* cubic yttria [Ia-3, no. 206], Zn substitutional on Y (Zn_Y), charge 0, spin 1/2, on the Y site with 6 O at a mean 2.28 Å, about C1 symmetry, nucleus: Zn with 4 O at 2.00 to 2.21 Å, part of the defect, 2.86 Å from the atom with the most spin: HSE06 (remark: a lower, rearranged state exists; the isotropic part lacks core polarization) zinc-67 hyperfine interaction along the principal axis of weakest coupling -10.1 MHz, principal component of A(⁶⁷Zn) with the second-largest absolute value -11.5 MHz, ⁶⁷Zn HFC tensor eigenvalue of greatest magnitude -11.9 MHz
* α-aluminum oxide, C–Zn defect pair (C_Al–Zn_Al), charge +3, spin 3/2, about C3 symmetry, nucleus: Zn with 3 O at 1.88 Å, part of the defect, 5.19 Å from the atom with the most spin: HSE06 (remark: a state with opposed spins is lower; the ground state is unsure; the isotropic part lacks core polarization) zinc-67 hyperfine interaction along the principal axis of weakest coupling 0.01 MHz, principal component of A(⁶⁷Zn) with the second-largest absolute value 0.01 MHz, ⁶⁷Zn HFC tensor eigenvalue of greatest magnitude 0.10 MHz
* wurtzite GaN [P63mc], Cd on Ga's site next to Zn on Ga's site, charge -1, spin 1/2, about C1 symmetry, nucleus: Zn with 4 N at 2.00 to 2.02 Å, part of the defect, 2.01 Å from the atom with the most spin: HSE06 (remark: the isotropic part lacks core polarization) zinc-67 hyperfine interaction along the principal axis of weakest coupling -23.9 MHz, principal component of A(⁶⁷Zn) with the second-largest absolute value -30.4 MHz, ⁶⁷Zn HFC tensor eigenvalue of greatest magnitude -40.0 MHz
* aluminum nitride (AlN), Zn–vacancy defect pair (Zn_Al–Va_Al), charge 0, spin 1, about Cs symmetry, nucleus: Zn with 4 N at 1.98 to 2.04 Å, part of the defect, 3.16 Å from the atom with the most spin: HSE06 (remark: the ground state is unsure; may be spin-contaminated; the isotropic part lacks core polarization) zinc-67 hyperfine interaction along the principal axis of weakest coupling 8.67 MHz, principal component of A(⁶⁷Zn) with the second-largest absolute value 9.45 MHz, ⁶⁷Zn HFC tensor eigenvalue of greatest magnitude 12.3 MHz
* zinc-blende Si0.5Ge0.5 [F-43m, no. 216], Zn substitutional on Si (Zn_Si), an ordered alloy, charge -1, spin 1/2, about Cs symmetry, nucleus: Zn with 4 Ge at 2.38 to 2.50 Å, part of the defect, 2.5 Å from the atom with the most spin: HSE06 (remark: probably depends on the cell's size; the isotropic part lacks core polarization) zinc-67 hyperfine interaction along the principal axis of weakest coupling 3.60 MHz, principal component of A(⁶⁷Zn) with the second-largest absolute value -19.5 MHz, ⁶⁷Zn HFC tensor eigenvalue of greatest magnitude -20.0 MHz
* zinc(II) oxide (ZnO), Ag–Sn defect pair (Ag_Zn–Sn_Zn), charge +2, spin 1/2, about C1 symmetry, nucleus: Zn with 4 O at 1.96 to 1.98 Å, 3.44 Å from the atom with the most spin: HSE06 (remark: the isotropic part lacks core polarization) zinc-67 hyperfine interaction along the principal axis of weakest coupling -4.98 MHz, principal component of A(⁶⁷Zn) with the second-largest absolute value -5.74 MHz, ⁶⁷Zn HFC tensor eigenvalue of greatest magnitude -7.35 MHz